DFT results

Mg4SSeTe2 (Cm)
functional: GGA-PBEsol
ρ: 3.370 g/cm^3
average nearest-neighbour interatomic distance: 2.567 Å
unit-cell edge length a: 14.39 Å
unit-cell parameter b: 4.313 Å
cell parameter along the c axis: 7.472 Å
β (conventional cell): 100.0 °

KMnH$_3$ (Pm$\bar{3}$m), alternating spin-up and spin-down (110) planes
functional: GGA-PBEsol
ρ: 2.757 g/cm^3
average nearest-neighbour interatomic distance: 2.093 Å

SrSnS$_3$ (Pnma)
functional: GGA-PBE
ρ: 4.107 g/cm^3
average nearest-neighbour interatomic distance: 2.667 Å
unit-cell edge length a: 7.215 Å
unit-cell parameter b: 9.833 Å
cell parameter along the c axis: 6.897 Å
⟨d$_{NN}$⟩ (S site, 2-fold coordination): 2.605 Å

rocksalt CdO, -0.8% uniaxial deformation along [110]
functional: GGA-PBE
ρ: 7.816 g/cm^3
average nearest-neighbour interatomic distance: 2.385 Å
d$_{min}$(O–first shell): 2.385 Å
longest O–X distance (X = first-shell neighbor): 2.399 Å
mean strain normal to the load axis: 0.276 %
expt.: unstrained CdO (cubic, Fm-3m): density = 8150 kg/m³ (298 K)

PbGe (F$\bar{4}$3m), pressurized to 4.5 GPa
functional: GGA-PBE
ρ: 7.715 g/cm^3
average nearest-neighbour interatomic distance: 2.694 Å
d$_{min}$(Pb–any atom): 2.694 Å

CdSc2S4 (Aem2)
functional: DFT-LDA
ρ: 3.203 g/cm^3
average nearest-neighbour interatomic distance: 2.406 Å
unit-cell edge length a: 7.733 Å
unit-cell parameter b: 7.998 Å
cell parameter along the c axis: 11.09 Å

Ag2CoSn (Fm-3m)
functional: GGA-PBEsol
ρ: 9.918 g/cm^3
average nearest-neighbour interatomic distance: 2.776 Å
unit-cell edge length a: 6.411 Å
⟨d$_{NN}$⟩ (Co site, 8-fold coordination): 2.776 Å

RuCo$_2$ (P$\bar{3}$m1)
functional: GGA-PBEsol
remark: not the ground state
ρ: 10.54 g/cm^3
average nearest-neighbour interatomic distance: 2.471 Å
unit-cell edge length a: 2.554 Å
cell parameter along the c axis: 6.105 Å
⟨d$_{NN}$⟩ (Ru site, 12-fold coordination): 2.554 Å

InLi$_3$O$_2$ (Cmme)
functional: r2SCAN meta-GGA
ρ: 3.311 g/cm^3
average nearest-neighbour interatomic distance: 1.882 Å
unit-cell edge length a: 5.705 Å
unit-cell parameter b: 6.043 Å
cell parameter along the c axis: 9.754 Å
⟨d$_{NN}$⟩ (Li site, 2-fold coordination): 1.805 Å

GeHf2O6 (C2)
functional: GGA-PBEsol
ρ: 5.812 g/cm^3
unit-cell edge length a: 9.323 Å
unit-cell parameter b: 6.133 Å
cell parameter along the c axis: 5.511 Å
β (conventional cell): 107.6 °
⟨d$_{NN}$⟩ (Hf site, 4-fold coordination): 1.972 Å

B2 HfCo (Pm-3m)
functional: GGA-PBEsol
remark: not the ground state
ρ: 13.17 g/cm^3
average nearest-neighbour interatomic distance: 2.689 Å
unit-cell edge length a: 3.105 Å
⟨d$_{NN}$⟩ (Co site, 8-fold coordination): 2.689 Å
expt.: a = 3.164 Å (CsCl type)

HfZr2SiO8 (Pmm2)
functional: GGA-PBEsol
ρ: 6.818 g/cm^3
average nearest-neighbour interatomic distance: 1.978 Å
unit-cell edge length a: 3.457 Å
unit-cell parameter b: 3.469 Å
cell parameter along the c axis: 10.50 Å
⟨d$_{NN}$⟩ (Si site, 4-fold coordination): 1.904 Å